PBE+D3(BJ) gives phosphorus at the selenium position (site 4 of 4) in NbWSe<sub>4</sub> [P-3m1] (1 in 24) a lattice parameter along the a axis of 3.343 Å, a lattice parameter c of 25.25 Å, a ⟨d<sub>NN</sub>⟩ (dopant site, 3-fold coordination) of 2.436 Å and a ΔV<sub>atom</sub>/V<sub>atom</sub> of -0.432 %. HSE06@PBE gives the CdZn<sub>2</sub>S<sub>3</sub>(100) surface [I-4m2] (5.9 Å film) a computed energy gap of 2.99 eV. PET-OMAD-S (machine-learned potential) predicts that Y<sub>2</sub>Sc<sub>6</sub>AlInN<sub>10</sub> [P1] has a transverse elastic wave velocity in the polycrystal of 4.890 km/s and a Debye temperature Θ<sub>D</sub> from the average sound velocity of 710.0 K. DFT (PBEsol) gives TiSn<sub>3</sub>S<sub>4</sub>Te<sub>3</sub>Se [Cm] a density of states within about 0.4 eV of the Fermi energy of 0.326 states/eV per atom and a formation energy referenced to the R3m phases of TiSn<sub>3</sub>S<sub>4</sub>Te<sub>4</sub> and TiSn<sub>3</sub>S<sub>4</sub>Se<sub>4</sub> of -11.48 meV atom⁻¹.